Simulation summary

r²SCAN+rVV10 run on OH-terminated α-cristobalite SiO₂(101) with 4.9 single Si-OH groups per nm², band of the Si-O stretch of OH bonded to Si (mixed with the bend of OH bonded to Si; the lower in wavenumber of 2 such; one mode per cell) at the reacting site after the step O-HfCl2(OH)* + H2O → O-HfCl(OH)2* + HCl (earlier: HfCl4 binds at O-H and loses Cl as HCl, then H2O replaces the grafted group's Cl with OH, releasing HCl), 1.6 nm² cell (remark: such values missed their lab check in r2SCAN+rVV10; the product may have lower forms) finished: harmonic vibrational frequency = 934 1/cm